First-principles data

With DFT-PBE, we obtain for BaTh2RhIr2 in Cmcm a DOS(EF) of 0.48 per eV per atom.

With DFT-r2SCAN, we obtain for BaPtP in P2₁/c a DOS(EF) of 0.043 per eV per atom.

Calculations on Hg₂Zr₅N₄ in R3̄m with DFT-r2SCAN yield a DOS(EF) of 0.288 per eV per atom.

With DFT-PBE, we obtain for BaAg₂Al₂ in I4/mmm a DOS(EF) of 0.55 per eV per atom.

With DFT-r2SCAN, we obtain for CaCuSi in P6₃/mmc a DOS(EF) of 0.808 per eV per atom.